formula & space group & system & theory & remark & result \\
\hline
pristine Ru(0001) against hydroxylated m-ZrO2(-111) carrying 4.5 μ-OH per nm² & - & initial uptake of bis(ethylcyclopentadienyl)ruthenium after the inhibitor bis(dimethylamino)dimethylsilane (100 Pa; a layer with a one-molecule gap in each cell wherever it stays), precursor pressure of 10 Pa & transition-state theory on optB88-vdW//r2SCAN+rVV10 (no better than guessing on published processes) & r2SCAN+rVV10 missed its lab check on sticking probabilities; first steps on ideal surfaces, not a film's selectivity; this approach missed its lab check on selectivity; uptake on Ru(0001) may be too high; uptake on ZrO2 may be too low & decadic logarithm of the uptake rate ratio r(Ru(0001))/r(ZrO2) at 250 °C 17.8 \\
hydrogenated amorphous silicon (a-Si:H) containing 10% hydrogen (H12Si108 supercell) & - & reaction Si-Si + HF → Si-F + H-Si of one molecule with one Si-Si bond, at one 2.43 Å bond picked for a low product, with the attacked Si bonded to 4 Si, and the leaving Si to 4 Si at angles of 62°, 91° and 119° to the bond, with the molecule beside it, before it reacts & r2SCAN+rVV10 & a learned potential made the glass & Si···Si separation between the attacked centre and the departing atom 2.44 Å; r(Si_attacked–F_molecule) 2.97 Å; distance of the transferred hydrogen atom from the molecule's fluorine atom 0.99 Å; interatomic distance between the departing Si and the migrating H 3.52 Å \\
glassy InGaZnO4 & - & O atom (bonded to 2 Ga and 1 Zn; 3.38 Å from the defect) at interstitial H (charge +1; as a hydroxyl; nearest metals Ga at 2.4 Å, In at 2.6 Å, Ga at 2.8 Å, Ga at 2.9 Å and Zn at 3.0 Å) & DFT (r2SCAN) & not checked against measurements; a learned potential made the glass; includes a lasting rearrangement of the glass; without the cell's charged background, about 0.2 eV higher per unit of positive charge; with the core hole its sign may differ & O 1s binding energy shift without final-state effects, relative to the O average in the defect-free film -0.08 eV; initial-state O 1s core-level shift (CLS) from the same atom's binding energy in the pristine structure -0.34 eV \\
gas-phase dissociative ionization e⁻ + CuCl(vtms) → CuCl⁺ + SiMe3(vinyl) + 2 e⁻ & - & vtms: vinyltrimethylsilane & r2SCAN-D4//ωB97X-D3(BJ) & not checked against measurements & minimum energy thermochemically required for the reaction at 0 K 12.05 eV \\
α-AlF3 (11-20) surface & - & reaction Al(NH3)* + 3 F* → Al vacancy + AlF3(NH3)(g) at a top Al atom (originally bonded to 5 F), 1.39 nm² surface cell & RPBE//r2SCAN+rVV10 & not checked against measurements & energy change on desorption of the etch product 2.30 eV \\
amorphous InGaZnO_x (In/Ga/Zn molar ratio 2/2/1) & - & Ga atom (bonded to 4 O; 3.64 Å from the defect) at interstitial H (charge -1; as a hydroxyl; nearest metals Ga at 2.6 Å, In at 2.6 Å, Ga at 2.6 Å, In at 2.7 Å and Ga at 3.1 Å) & DFT (r2SCAN) & not checked against measurements; a learned potential made the glass; it may ionize in a larger cell; metals trap two of the electrons, and in HSE06 such forms are almost never as stable as charge +1; without the cell's charged background, about 0.2 eV higher per unit of positive charge; with the core hole its sign may differ & Ga 1s binding energy shift without final-state effects, relative to the Ga average in the defect-free film 0.18 eV; initial-state Ga 1s core-level shift (CLS) from the same atom's binding energy in the pristine structure 0.05 eV \\
amorphous In-Zn oxide (In:Zn = 1:3) & - & Zn atom (bonded to 5 O; 3.84 Å from the defect) at an O vacancy (charge 0; the missing O was bonded to 1 In and 3 Zn; nearest metals Zn at 1.8 Å, Zn at 1.8 Å, Zn at 1.8 Å, In at 2.2 Å and Zn at 3.1 Å) & HSE06 on r2SCAN geometries & such values missed their lab check; a learned potential made the glass; includes a lasting rearrangement of the glass & ⁶⁷Zn quadrupole coupling C_Q (eQV_zz/h) 19.8 MHz \\
N-doped SiGe (F-43m, 3.7×10²⁰ cm⁻³, 1.56% of Ge sites substituted) & - & non-SOC calculation, atomically ordered alloy, regular array of charge-neutral dopants, local symmetry 3m, undoped lattice constants from r2SCAN & DFT (r2SCAN) & not checked against measurements; one dopant per cell can't show mixed charge states & host-band free-carrier density normalised to the dopant density 0.00 \\
amorphous SiO2 (OH/Si = 1/6, modeled as Si36O75H6) & - & one NH3 molecule, bottleneck geometry for a single cell: centre to nearest atom of the empty glass 1.73 Å, ring composition 9 Si and 9 O, shortest guest–glass separation H···O 1.88 Å & transition-state theory on r2SCAN+rVV10 & not checked against measurements; the glass is a bond-switching model; may hold only below about 10^-1 Pa; uncertain by an order of magnitude or more; a real film may be far more permeable & log10 of that cell's dilute-gas permeability in mol/(m s Pa) at 25 °C -22.3 \\
LaPd2Ge2 & I4/mmm, tetragonal & r2SCAN-relaxed structure & PBEsol + Boltzmann transport with a constant mean free path & not checked against measurements & orbital magnetoresistance with the field perpendicular to the current (three-axis average, field × mean free path = 100 T nm) 0.74 %; orbital magnetoresistance with the field perpendicular to the current (three-axis average, field × mean free path = 1000 T nm) 21 %; orbital LMR at B × MFP = 100 T nm (mean of three axes) 0.27 %; orbital LMR at B × MFP = 1000 T nm (mean of three axes) 8.5 % \\
amorphous InGaZnO_x (In/Ga/Zn molar ratio 1/2/1) & - & Ga atom (neighbours O at 1.80, 1.86 and 1.92 Å; nearest metal Ga at 2.78 Å; 2.54 Å from the defect) with the most spin in its sphere at an O vacancy holding one H (charge 0; as H on metal; the missing O was bonded to 1 In, 1 Ga and 1 Zn; nearest metals In at 2.0 Å, Zn at 2.1 Å, Ga at 2.5 Å, Ga at 3.2 Å and Zn at 3.5 Å) & LAK on r2SCAN geometries & not checked against measurements; a learned potential made the glass; the isotropic part lacks core polarization; this form is never the stable one in HSE06 & a_iso for ⁶⁹Ga 1381 MHz; gallium-69 principal hyperfine value of least magnitude 1305 MHz; intermediate-magnitude principal value of the ⁶⁹Ga hyperfine tensor 1311 MHz; principal ⁶⁹Ga HFCC (largest in magnitude) 1527 MHz \\
TaSi2 & P6_222, hexagonal & neutral vacancy on the Ta sublattice, reference state for the removed atom: pure Ta & RPBE on rescaled r2SCAN geometries & not checked against measurements & E_form 3.00 eV \\
removal of one oxygen atom from an isolated TaOCl2 molecule to leave TaCl2 & - & - & PBE0-D3(BJ)//ωB97X-D3(BJ) & not checked against measurements; a ground state's spin is unsure & energy required to break the bond at T = 0 K 7.90 eV \\
NH2O⁻-mediated Si–O bond scission in the SiO2 model cluster Si(OSiH3)2(OH)-OSiH3 in water & - & 3 additional explicit H₂O, etchant at 1 mol L⁻¹, associative reaction path & r2SCAN-D4/SMD//B3LYP-D4 & this method missed its lab check & Gibbs free energy of the third intermediate (adduct) relative to the separated reactants at 25 °C -8.0 kJ/mol; TS4 Gibbs energy ΔG referenced to the separate reactants at 25 °C (Si–O bond rupture) 28.5 kJ/mol; relative Gibbs energy of the post-reaction complex (25 °C, separated reactants as zero) -13.8 kJ/mol \\
Ti2PbC & P63/mmc & (10-10) top surface, current in that plane and perpendicular to [-12-10], single crystal with fully diffuse surfaces & r2SCAN + a Boltzmann size-effect model & not checked against measurements; its bulk resistivity comes from a calculation that missed its lab check & resistivity of a 5 nm wide square wire at 295 K 116 μΩ·cm; resistivity of a 10 nm wide square wire at 295 K 87.9 μΩ·cm; resistivity of a 20 nm wide square wire at 295 K 72.5 μΩ·cm \\
wurtzite GaN with Zr on 18.8% of the cation sites and compensating vacancies on 6.25% of the cation sites & - & stress-free, one quasi-random Ga36Zr9N48 cell & r2SCAN+rVV10 & - & mean basal-plane Born effective charge of Ga (⊥ c) 2.72 e; mean Z*zz of Ga (z ∥ c) 2.80 e; mean basal-plane Born effective charge of Zr (⊥ c) 3.91 e; mean Z*zz of Zr (z ∥ c) 4.62 e; mean basal-plane Born effective charge of N (⊥ c) -2.77 e; mean Z*zz of N (z ∥ c) -2.96 e \\
glassy In2O3 & - & In atom (bonded to 6 O; 3.62 Å from the defect) at interstitial H (charge +1; as a hydroxyl; nearest metals In at 2.6 Å, In at 2.6 Å, In at 2.6 Å, In at 3.1 Å and In at 3.5 Å) & HSE06 on r2SCAN geometries & such values missed their lab check, which had only other elements; a learned potential made the glass & C_Q (e²qQ/h) of ¹¹⁵In -137 MHz \\
amorphous InGaZnO_x (In/Ga/Zn molar ratio 10/1/1) & - & O atom (neighbours Ga at 1.90 Å (which has 4 O), In at 2.09 Å (5 O), In at 2.29 Å (6 O), In at 2.29 Å (4 O); 2.69 Å from the defect) at an O vacancy (charge 0; the missing O was bonded to 3 In; nearest metals In at 2.0 Å, In at 2.1 Å, In at 2.3 Å, In at 2.9 Å and Zn at 3.2 Å) & HSE06 on r2SCAN geometries & such values missed their lab check; a learned potential made the glass; it may ionize in a larger cell & ¹⁷O quadrupole coupling constant (C_Q) 3.50 MHz; ηQ 0.46 \\
Si(100)-(2×1), with one OH and one H on each dimer, and every OH on the same side of the row & - & C atom (in CO; bonded to O, and to 2 Si of the surface) of reacted CO (inserted into a surface Si-Si bond), coverage 0.85 per nm² & r2SCAN+rVV10 & other products may be lower & C-O bond distance 1.22 Å; d_min(C_ads–Si_surf) 1.94 Å; longest adsorbate–surface C–Si bond 1.95 Å; height relative to the topmost heavy atom of the surface before adsorption -0.5 Å \\
CHCHCCH* + O* → CHCCHC* + OH* step on the (10-15) surface of Ru & - & - & RPBE//rev-vdW-DF2 & not checked against measurements & reaction energy for separately adsorbed reactants and products 0.13 eV \\
MgO & - & substitutional vanadium on the Mg site & hybrid DFT (HSE06) & - & shortest V–O separation, defect charge +3 1.89 Å; off-center distance of the V dopant, charge state +3 0.00 Å; shortest V–O separation, defect charge +2 1.90 Å; off-center distance of the V dopant, charge state +2 0.00 Å; shortest V–O separation, defect charge +1 2.03 Å; off-center distance of the V dopant, charge state +1 0.00 Å \\
TiN(100) (clean surface) & - & - & RPBE ΔSCF on r2SCAN+rVV10 geometries & its lab check passed, but had no case like this; its calibration, in a metal, may not carry over & binding energy of titanium 2p3/2 core electrons in the bulk interior, relative to the Fermi energy and calibrated to one measured line 454.75 eV \\
copper interstitial in amorphous TaC & - & largest interstitial voids as initial sites, relaxed, arithmetic mean over sites & RPBE on r2SCAN geometries & not checked against measurements; a learned potential made the glass; the glass settled further at some sites & formation energy in the Cu-rich limit (bulk Cu reference) 0.03 eV \\
the gas-phase ion-pair formation e⁻ + GaHMeCl → GaMeCl⁺ + H⁻ + e⁻ & - & - & r2SCAN-D4//ωB97X-D3(BJ) & not checked against measurements & minimum energy thermochemically required for the reaction at 0 K 9.61 eV \\